Calculated properties

When hexagonal Hf$_6$NiGa$_2$ [P$\bar{6}$2m] (under uniaxial strain of -1.5% in the [0001] direction) is calculated with r2SCAN, the calculated band gap is 0.0 eV. We ran PET-OMAD-S (machine-learned potential) on orthorhombic Ba$_2$Ru$_2$AsPF$_2$ [Imma] and found that its V/N is 20 A^3/atom. We ran PBEsol on trigonal RaMnTeO$_6$ [P312] and found that its enthalpy of formation is -1.9 eV per atom. When rhombohedral Hf$_3$Cr$_2$C$_4$N [R3m] is calculated with r2SCAN, the density of states N(E) averaged over approximately E$_F$ ± 0.2 eV is 0.293 states/eV per atom, the near-E$_F$ spin polarization is 66.44 % and the largest single-site spin moment (m$_{max}$) is 2.477 μ_B. We ran HSE06 on orthorhombic Sr$_2$CoAuIn$_4$ [Amm2] and found that its calculated band gap is 0.0 eV. When V3FeN [Cmcm] is calculated with MACE-MPA-0 (machine-learned potential), the bulk modulus B$_0$ is 174 GPa. We ran HSE06 on monoclinic ordered Sc$_4$Pt$_2$CuZn$_{0.5}$Cd$_{0.5}$ [P2/m] and found that its V/N is 18 A^3/atom. When orthorhombic PbGe$_2$SSe$_2$ [Imm2] is calculated with AK13, the E$_{onset}$ (α = 10 μm⁻¹) is 1.678 eV, the R(589 nm) is 44.06 %, the RI at 589 nm is 4.436, the absorption index k at 589 nm is 1.474, the RI at 193 nm is 0.988 and the absorption index k at 193 nm is 1.908. We ran rVV10 on CH3Cl3Sn [Pnma] (at 2 GPa) and found that its average electron effective mass is 0.63 m_0. When monoclinic MgCd$_2$Te$_3$ [C2] (under +3% shear between [100] and [010]) is calculated with TASK, the hole effective mass m$_h$* harmonically averaged over directions is 0.428 m_0. When TiMo7 [Cmmm] is calculated with r2SCAN, the length of lattice vector a is 3.153 Å, the length of lattice vector b is 4.499 Å, the c-axis lattice parameter is 17.74 Å, the mass density is 9.496 g/cm3, the average nearest-neighbour interatomic distance is 2.714 Å and the minimum first-shell distance around Mo is 2.703 Å. We ran PBEsol on tetragonal Fe$_3$Ir [P4/mmm] (+3.6% biaxial strain parallel to (001), zero out-of-plane strain) and found that its density of states N(E) averaged over approximately E$_F$ ± 0.2 eV is 0.679 states/eV per atom, its near-E$_F$ spin polarization is -17.86 %, its largest single-site spin moment (m$_{max}$) is 2.781 μ_B, its energy difference ΔE with respect to the unstrained lattice is 43.87 meV/atom and its ⟨σ$_∥$⟩ (tension positive) is 15.09 GPa.